Calculated properties

When N2RuTa [P3m1, no. 156] is calculated with GGA-PBE, the DOS within ~0.2 eV of EF is 0.382 states/eV per atom and the average vF is 5.407 10⁵ m/s. When AlAsAu3Cd3 [Pmm2, no. 25] (cell parameters taken from Pt3Cd3AlAs) is calculated with GGA-PBE, the DOS within ~0.2 eV of EF is 0.277 states/eV per atom.